Simulation summary

Formula & Symmetry & Case & observed & Method & Remark & Result \\
\hline
polar orthorhombic (space group No. 29) Hf₀.₅Zr₀.₅O₂ co-substituted with Gd (3.12% of cation sites) and Sc (3.12% of cation sites) plus compensating O-site vacancies (1.56% of O sites) & - & stress-free, Hf₁₅Zr₁₅GdScO₆₃ SQS supercell, one configuration & - & HSE06 & not checked against measurements; 4f levels left out & calculated E_gap (counting any defect levels) 4.91 eV \\
gaseous n-C5H12 & - & name: pentane & - & ωB97M-V//ωB97X-D3(BJ) & - & ionisation energy (vertical) 11.09 eV; adiabatic ionization energy 10.01 eV \\
amorphous HfO₂ with 6.7 OH/nm² & - & reaction C3H9OSi* + H* → C3H10OSi at a full inhibitor layer of hexamethyldisilazane (bound by SiMe3(NHSiMe3) + H* → SiC3H9* + SiC3H11N; 2.5 per nm²), 1.19 nm² supercell & - & transition-state theory on ωB97M-V//r²SCAN+rVV10 & r2SCAN+rVV10 missed its lab check on layers' densities and losses; one patch of a glass that a learned potential made & Arrhenius activation energy of the forward reaction at 250 °C 0.78 eV; log10[k₊ (s⁻¹)] for the forward reaction at 250 °C 4.8; log10 kr (reverse reaction, kr in s⁻¹) at 250 °C 12.9; activation energy from the local Arrhenius slope for gaseous product desorption at 250 °C 1.45 eV; log10 of the desorption rate constant of the gaseous product in s⁻¹ at 250 °C 4.4 \\
YB₂C₂ & P4/mbm & r2SCAN-relaxed structure & - & HSE06 + Boltzmann transport with a constant mean free path & the same calculation in r2SCAN missed its lab check & apparent carrier density 1/(e·abs(⟨RH⟩)) at 295 K 2.31 ×10²² cm⁻³; Hall mobility per nm of mean free path at 295 K 1.83 cm2/V·s \\
amorphous Si₃N₄ with 4.3 NH₂ and 4.3 NH per 100 Å² of surface & - & inhibitor layer of isopropanol (bound by iPrOH → C3H7O* + H*, opening a bond of the surface), 1.16 nm² supercell & - & r²SCAN+rVV10 & this method missed its lab check on layers' densities and losses; one patch of a glass that a learned potential made; sensitive to the site; the slab has a lower form; this layer may not form & stepwise reaction energy per added molecule for a coverage increase from 0 to 0.9 molecules/nm² -1.88 eV \\
D022 Al₃Hf & I4/mmm & - & a = 3.893, c = 8.925 Å (D022) & PBEsol & - & a-axis lattice constant 3.913 angstrom; cell parameter along the c axis 8.834 angstrom \\
amorphous phase of In-Ga-Zn-O with 3:2:1 cation stoichiometry & - & O atom (bonded to 3 In; to 4 In without the defect; 2.37 Å from the defect) at an O vacancy holding one H (charge +1; as H on metal; the missing O was bonded to 2 In and 1 Zn; nearest metals In at 1.9 Å, Zn at 2.3 Å, In at 2.6 Å, Ga at 2.9 Å and Ga at 3.3 Å) & - & LAK on r²SCAN geometries & such values missed their lab check; a learned potential made the glass; includes a lasting rearrangement of the glass & C_Q(¹⁷O) 4.03 MHz \\
aqueous half-reaction [RuF(OH)3(H2O)2] + e⁻ ⇌ [RuF(OH)3(H2O)2]⁻ & - & - & - & ωB97M-V/SMD//B3LYP-D4 with no outer waters and a literature proton hydration energy & this method missed its lab check; the method's mean absolute error on like measurements is 0.49 V & standard reduction potential on the SHE scale 0.17 V \\
monoclinic HfO₂(001)/amorphous SiO₂ stack & - & O atom (bonded to 1 Si at 1.69 Å and 2 Hf at 2.06 to 2.15 Å; 1.9 Å from the defect's centre; 0.2 Å into the monoclinic HfO2 from the interface) at an O vacancy (charge 0; 0.2 Å into the monoclinic HfO2 from the interface) in a stack & - & PBEsol ΔSCF on HSE06 geometries & atoms' shifts narrowly missed their lab check; one small model of the interface & O 1s core-level shift relative to the same atom in the defect-free structure -0.13 eV; ΔEB^initial(O 1s) vs. the same atom without the defect 0.16 eV; O 1s ΔBE, final-state part (with defect minus without, same atom) -0.29 eV \\
aqueous-phase cleavage of the SiF₂-Si backbond by HF on an edge of the H-capped Si10 cage model of Si(100) & - & 3 added explicit waters, c(etchant) = 1 mol/L, along the associative path & - & LC-ωPBE-D3(BJ)/SMD//B3LYP-D4 & this method missed its lab check; B3LYP-D4 and ωB97M-V disagree, so the saddle may be misplaced & activation free energy at 25 °C (largest rise from the reactants or any earlier minimum) 85.6 kJ/mol; log10(k_Eyring/s⁻¹) per bond at 25 °C with 1 mol/L etchant -2.2 \\
Ni(tmeda) adsorbed on Si-terminated NiSi2(111) & - & tmeda: tetramethylethylenediamine & - & rev-vdW-DF2 & - & q_ads (Bader) 0.04 e; adsorption-induced work function shift Δφ for a surface area of 1.15 nm² per adsorbate -1.71 eV; harmonic ν_max of the adsorbate 3039 cm^-1 \\
gas-phase dissociation Ti(C5Me5)(OMe)⁺ → Ti(OMe) + C5Me5⁺ & - & - & - & ωB97M-V//ωB97X-D3(BJ) & not checked against measurements; a ground state's spin is unsure & D(0 K) 5.68 eV \\